| Formula | Space group | Case | Functional | Remark | Result |
|---|---|---|---|---|---|
| alpha-quartz SiO2 | P3_221 | complex formed by As incorporated on the Si sublattice and N incorporated on the O sublattice (As_Si–N_O), most stable geometry for each charge state | DFT (r2SCAN) | not checked against measurements | defect relaxation volume for q = 0 0.6 Å3; dE_f/dε for biaxial strain in the (001) plane, tension positive, q = 0 2 meV/%; lowest slope of formation energy vs. tensile strain among defect orientations, uniaxial stress along [100], charge 0 -4 meV/%; rate of change of the formation energy with uniaxial-stress tensile strain along [100], q = 0, highest value over orientations 11 meV/% |
| gaseous SiCl(OH)3 | - | name: chlorotrihydroxysilane | ωB97M-V without VV10//ωB97X-D3(BJ) | not checked against measurements | rotationally averaged electronic polarisability in the static limit 7.31 Å3 |
| SiH(CH3)2(a) → SiHCH3(a) + CH3(a) on the nickel (111) surface | - | - | r²SCAN+rVV10//rev-vdW-DF2 | the same calculation in rev-vdW-DF2 missed its lab check | forward activation barrier from the adsorbed reactant 0.62 eV |
| Si2N2O | Cmc21 | vacancy of Si, charge -3, spin 1/2, about C1 symmetry, nucleus: N with 3 Si at 1.69 to 1.75 Å, 2.79 Å from the atom with the most spin | hybrid DFT (HSE06) | - | principal component of A(¹⁴N) with the smallest absolute value 1.12 MHz; nitrogen-14 hyperfine interaction tensor eigenvalue with the middle absolute value 1.14 MHz; principal ¹⁴N hyperfine coupling constant of largest magnitude 5.97 MHz; core polarisation term of the ¹⁴N isotropic HFCC -1.41 MHz |